Simulation summary

compound & case & method & ground-state Bader charge of Hf [e] & final-state Bader charge of Hf, including the core-hole charge [e] \\
\hline
surface-hydroxylated m-HfO2(-111) (2.3 OH_t and 2.3 OH_br per nm²) & surface Hf atom (bonded to 6 O, and to N of the adsorbate; 1.9 Å below the adsorbate-free surface's top heavy atom) beside intact adsorbed aniline, surface coverage 0.76 nm⁻² & r2SCAN on r2SCAN+rVV10 geometries & 2.63 & 2.77 \\